First-principles data

1. InGaZnO4 in P2/m, Zn on Ga's site, Ga and Zn ordered in rows, charge 0, spin 1/2, about Cs symmetry, nucleus: Zn with 4 O at 1.94 to 1.98 Å, part of the defect, 2.52 Å from the atom with the most spin: HSE06 (remark: the isotropic part lacks core polarization) a_iso(⁶⁷Zn) -20.3 MHz, ⁶⁷Zn anisotropic hyperfine constant b (A∥ = a + 2b) 2.24 MHz
2. zinc oxide, V_O-V_Zn, charge +2, spin 1, about Cs symmetry, nucleus: Zn with 4 O at 1.94 to 2.01 Å, 2.01 Å from the atom with the most spin, mean of 2 alike, the lower in isotropic coupling's size of 2 such: HSE06 (remark: the isotropic part lacks core polarization) a_iso(⁶⁷Zn) -9.42 MHz, ⁶⁷Zn anisotropic hyperfine constant b (A∥ = a + 2b) -0.93 MHz